DFT results

[DFT-PBEsol] CoPtPdZn (space group Pmm2), -1% biaxial strain in the (100) plane: density of states at the Fermi level = 0.971 states/eV per atom, mean magnitude of the group velocity on the Fermi surface = 2.479 10⁵ m/s, degree of spin polarisation around EF = -72.67 %, largest single-site spin moment (m_max) = 1.933 Bohr magnetons
[DFT-PBEsol] CoAg (space group R-3m), at 3 GPa: density of states at the Fermi level = 1.081 states/eV per atom, mean magnitude of the group velocity on the Fermi surface = 3.419 10⁵ m/s, degree of spin polarisation around EF = -74.50 %, largest single-site spin moment (m_max) = 1.835 Bohr magnetons
[rev-vdW-DF2] TiSSe (space group P3m1): density of states at the Fermi level = 0.235 states/eV per atom, mean magnitude of the group velocity on the Fermi surface = 3.279 10⁵ m/s, isotropic shear modulus μ (Hill approximation) = 25.94 GPa, isotropic Young's modulus in the Voigt–Reuss–Hill (VRH) scheme = 63.30 GPa, elastic stiffness c11 = 120.9 GPa, elastic stiffness c12 = 27.20 GPa
[DFT-PBE] ordered W0.5Mo0.5O3 (space group P4/mmm): density of states at the Fermi level = 0.047 states/eV per atom, isotropic shear modulus μ (Hill approximation) = 120.5 GPa, isotropic Young's modulus in the Voigt–Reuss–Hill (VRH) scheme = 306.0 GPa, elastic stiffness c11 = 577.6 GPa, elastic stiffness c12 = 44.88 GPa, elastic stiffness c13 = 44.84 GPa
[DFT (LDA)] ordered W0.4Mo0.6N (space group P-6m2), +2.4% uniaxial strain along [0001] (remark: doubtful): density of states at the Fermi level = 0.588 states/eV per atom
[revPBE] Zr3Co3Ge2Si (space group P-6): density of states at the Fermi level = 0.681 states/eV per atom, degree of spin polarisation around EF = 5.80 %, largest single-site spin moment (m_max) = 0.242 Bohr magnetons
[rVV10] WNbS2Te2 (space group P3m1): density of states at the Fermi level = 0.854 states/eV per atom
[DFT-r2SCAN] RuWO5 (space group Amm2), +1.5% biaxial strain in the (100) plane: density of states at the Fermi level = 0.216 states/eV per atom
[BLYP] ordered GaP0.5Sb0.5 (space group R-3m): density of states at the Fermi level = 0.533 states/eV per atom, mean magnitude of the group velocity on the Fermi surface = 9.800 10⁵ m/s
[RPBE] Ta4Ge3C (space group P-43m): density of states at the Fermi level = 0.532 states/eV per atom
[rSCAN] TaMn (space group Cmmm): density of states at the Fermi level = 1.166 states/eV per atom, mean magnitude of the group velocity on the Fermi surface = 4.222 10⁵ m/s, degree of spin polarisation around EF = -10.31 %, largest single-site spin moment (m_max) = 2.446 Bohr magnetons
[DFT-PBE] TaSiC2 (space group P6_3mc), at 6 GPa: density of states at the Fermi level = 0.363 states/eV per atom
[DFT-PBE] HfWSi4 (space group F222): density of states at the Fermi level = 0.279 states/eV per atom
[DFT-PBE] LiVSe2 (space group R-3m), at 4 GPa: density of states at the Fermi level = 1.320 states/eV per atom, mean magnitude of the group velocity on the Fermi surface = 0.893 10⁵ m/s, degree of spin polarisation around EF = 99.96 %, largest single-site spin moment (m_max) = 1.776 Bohr magnetons
[DFT-PBE] TiN, at 9 GPa: density of states at the Fermi level = 0.416 states/eV per atom, mean magnitude of the group velocity on the Fermi surface = 7.207 10⁵ m/s, isotropic shear modulus μ (Hill approximation) = 204.4 GPa, isotropic Young's modulus in the Voigt–Reuss–Hill (VRH) scheme = 504.3 GPa, elastic stiffness c11 = 670.7 GPa, elastic stiffness c12 = 137.7 GPa; vs experiment: TiN (Fm-3m) at ambient pressure: Young's modulus = 450 GPa (298 K); TiN (cubic, Fm-3m) at ambient pressure: shear modulus = 192 GPa, C11 = 631 GPa, C12 = 165 GPa
[DFT (LDA)] CdI2-type ZrTe2: density of states at the Fermi level = 0.356 states/eV per atom, mean magnitude of the group velocity on the Fermi surface = 5.489 10⁵ m/s, isotropic shear modulus μ (Hill approximation) = 24.72 GPa, isotropic Young's modulus in the Voigt–Reuss–Hill (VRH) scheme = 60.08 GPa, elastic stiffness c11 = 83.29 GPa, elastic stiffness c12 = 18.60 GPa
[PW91] hcp Al (space group P63/mmc): density of states at the Fermi level = 0.419 states/eV per atom
[revTPSS] alpha-Fe: density of states at the Fermi level = 0.936 states/eV per atom, mean magnitude of the group velocity on the Fermi surface = 4.243 10⁵ m/s, degree of spin polarisation around EF = 50.09 %, isotropic shear modulus μ (Hill approximation) = 99.19 GPa, isotropic Young's modulus in the Voigt–Reuss–Hill (VRH) scheme = 259.7 GPa, elastic stiffness c11 = 328.1 GPa; vs experiment: shear modulus = 82 GPa (polycrystal, electrolytic), Young's modulus = 211 GPa (electrolytic iron), C11 = 241 GPa (α, 298 K)
[TPSS] TiWS3Se (space group P3m1): density of states at the Fermi level = 0.324 states/eV per atom
[DFT-r2SCAN] La2ScTiO6 (space group I4/m): density of states at the Fermi level = 0.378 states/eV per atom, degree of spin polarisation around EF = 93.31 %, largest single-site spin moment (m_max) = 0.513 Bohr magnetons
[DFT-PBEsol] Zr4In2BO (space group P-3m1): density of states at the Fermi level = 0.436 states/eV per atom
[DFT-PBEsol] AuAgHg2 (space group Pmm2), -0.75% biaxial strain in the (001) plane: density of states at the Fermi level = 0.331 states/eV per atom, mean biaxial stress (tension positive) = -0.679 GPa
[revPBE+SOC] Ag2CuSn (space group P2_1/m): density of states at the Fermi level = 0.237 states/eV per atom
[DFT-PBE] Pb2HfNbO6 (space group P4mm): density of states at the Fermi level = 0.540 states/eV per atom
[DFT-r2SCAN] Mo4HgPb (space group C2/m): density of states at the Fermi level = 0.618 states/eV per atom
[DFT-r2SCAN] Ti3Ag (space group Pm-3m): density of states at the Fermi level = 2.126 states/eV per atom, mean magnitude of the group velocity on the Fermi surface = 1.421 10⁵ m/s
[PBE+rVV10L] MoN (space group P6_3/mmc), +2% biaxial strain in the (0001) plane, other dimensions held: density of states at the Fermi level = 0.412 states/eV per atom, strain energy = 19.35 meV/atom, mean biaxial stress (tension positive) = 14.93 GPa
[DFT-PBEsol] Ru3Rh2Al5 (space group P4/mmm), +1% biaxial strain in the (100) plane (remark: doubtful: the k-mesh, or the interpolation on it, may be too coarse): density of states at the Fermi level = 0.573 states/eV per atom
[DFT-PBEsol] Cu2CdSnO4 (space group P-3m1), at 5 GPa: density of states at the Fermi level = 0.365 states/eV per atom, degree of spin polarisation around EF = -43.70 %, largest single-site spin moment (m_max) = 0.161 Bohr magnetons
[DFT-PBEsol] Ni2SiAs (space group Pmn21) (remark: doubtful): density of states at the Fermi level = 0.455 states/eV per atom
[revPBE] NiS (space group Fm-3m), +1% biaxial strain in the (001) plane, other dimensions held: density of states at the Fermi level = 0.757 states/eV per atom, mean magnitude of the group velocity on the Fermi surface = 6.200 10⁵ m/s, strain energy = 2.475 meV/atom, mean biaxial stress (tension positive) = 2.591 GPa
[TPSS] Li2In3Sn2Pb (space group Pmmm), +1.5% biaxial strain in the (001) plane: density of states at the Fermi level = 0.441 states/eV per atom